| Formula | Symmetry | System | experimental value | Method | Remark | Result |
|---|---|---|---|---|---|---|
| rhombohedral Cs$_2$Ba$_4$Zn$_5$Sn$_{29}$ | #146 | temperature: 300, mass of: Ba, mass: 39.0 | - | Boltzmann equation in r2SCAN+rVV10, with Ba's mass set to 39 | - | share of the lattice thermal conductivity that is tunnelling between modes at 300 K by the Boltzmann equation in r2SCAN, with one element's mass changed 33.00 %; share of the heat-carrying phonons' scattering that is by four-phonon collisions at 300 K by the Boltzmann equation in r2SCAN, with one element's mass changed 22.0 %; free path beyond which half of the heat is carried at 300 K by the Boltzmann equation in r2SCAN, with one element's mass changed 13.3 nm; lattice thermal conductivity along a at 300 K by the Boltzmann equation in r2SCAN, with one element's mass changed 0.43 W/(m K); lattice thermal conductivity along b at 300 K by the Boltzmann equation in r2SCAN, with one element's mass changed 0.43 W/(m K); lattice thermal conductivity along c at 300 K by the Boltzmann equation in r2SCAN, with one element's mass changed 0.42 W/(m K) |
| rhombohedral MgV$_2$B$_6$ | #166 | (10$\bar{1}$2)-oriented surface | - | DFT-r2SCAN | - | work function 4.54 eV |
| hexagonal Hf$_4$CN$_3$ | #186 | - | - | r2SCAN, from the optical spectrum | - | plasma energy of the free electrons 3.87 eV |
| rutile GeO2 | P42/mnm | temperature: 300, bands: hse06, carriers: electrons, doping: 19 | - | r2SCAN's bands fitted to HSE06's (without spin-orbit coupling) | - | band gap of the bands used, in HSE06 3.74 eV |
| orthorhombic NaCuO$_2$ | #38 | temperature: 300 | - | DFT-HSE06 | - | lattice thermal conductivity in its best direction at 300 K by the Boltzmann equation in HSE06 36.92 W/(m K); mean lattice thermal conductivity with one isotope of each element at 300 K by the Boltzmann equation in HSE06 15.79 W/(m K); share of the heat-carrying phonons' scattering that is by four-phonon collisions at 300 K by the Boltzmann equation in HSE06 13.9 %; free path beyond which half of the heat is carried at 300 K by the Boltzmann equation in HSE06 15.7 nm; lattice thermal conductivity along a at 300 K by the Boltzmann equation in HSE06 5.84 W/(m K); lattice thermal conductivity along b at 300 K by the Boltzmann equation in HSE06 36.92 W/(m K) |
| cinnabar-type HgSe | #152 | temperature: 300 | HgSe (F-43m): thermal conductivity 1 W/(m K) (300 K, lattice part) | r2SCAN+rVV10 | - | lattice thermal conductivity along c at 300 K by the Boltzmann equation in r2SCAN 0.78 W/(m K) |
| orthorhombic Rb$_2$KTe$_3$ | #55 | - | - | r2SCAN+rVV10 with independent particles and HSE06's gap, where absorption reaches 1 per μm | by direct transitions alone, 0.45 eV above the indirect gap | photon energy at which absorption reaches 1 per μm 1.34 eV |
| cubic Hg$_3$MoO$_6$ | #206 | - | - | r2SCAN+U | - | bulk modulus 34 GPa |
| monoclinic LiYMgWN$_4$ | #7 | - | - | DFT-r2SCAN | - | electronic permittivity 5.11; lowest optical vibration at Γ 93 cm⁻¹; highest vibration at Γ, with the longitudinal shift 904 cm⁻¹; mean frequency of the polar vibrations 285 cm⁻¹ |
| monoclinic Bi$_2$Ti$_2$O$_7$ | #4 | - | - | DFT-r2SCAN | - | bulk modulus 91 GPa |
| monoclinic HfW$_2$O$_8$ | #15 | - | - | DFT-HSE06 | - | theoretical least direct gap 4.86 eV |
| hexagonal Nb$_2$SeS | #187 | - | - | DFT-r2SCAN | - | formation energy -0.87 eV/atom |
| cubic Mg$_2$RhSb | #225 | - | - | DFT-r2SCAN | - | volume 18.3 Å³/atom |
| tetragonal TaNiPt$_2$ | #139 | - | - | anisotropic Eliashberg theory in r2SCAN | - | superconducting temperature by anisotropic Eliashberg theory in r2SCAN 0.0 K |
| monoclinic Cs$_5$SiBiAs$_2$ | #11 | - | - | DFT-r2SCAN | - | density 4.49 g/cm³; energy above competing phases 34 meV/atom; cohesive energy 2.31 eV/atom |
| antifluorite K$_2$O | - | (110)-oriented surface | - | DFT-r2SCAN | - | surface energy 0.33 J/m2 |